Computed values

Crystal, Space group, Functional, Remark, Energy relative to the composition-weighted average of SrCa3Pd4 and SrCa3Ag4 in their P4/mmm forms [meV per atom]
ordered Sr0.5Ca1.5AgPd, "P-4m2, No. 115", SOGGA, doubtful: it includes the strain energy of another functional's geometry, -6.509